HfZrO4 (Pc), Y on Zr's site, polar orthorhombic phase, Hf and Zr in alternate (001) planes, charge +1, spin 1, about C1 symmetry by HSE06 (remark: a lower, rearranged state exists) → net unpaired spin on all hafnium atoms combined -0.04 electrons, net unpaired spin on all oxygen atoms combined 2.08 electrons, net unpaired spin on all yttrium atoms combined -0.01 electrons, net unpaired spin on all zirconium atoms combined -0.03 electrons
a-Ga-Zn-O (cation ratio Ga:Zn = 1:1), O atom (neighbours Ga at 1.81 Å (which has 4 O), Ga at 1.82 Å (4 O), Zn at 2.03 Å (5 O)), no defects, quench #5, broadening = 1 eV, energy calibrated to expt. ZnO peak by LAK with a full core hole on r²SCAN geometries (remark: such values missed their lab check; a learned potential made the glass) → oxygen K-edge XAS onset (0.25 Mb cross-section threshold) 532.67 eV, O K-edge XAS centroid (528–548 eV) 538.93 eV, energy of the sole O K-edge XANES peak 536.4 eV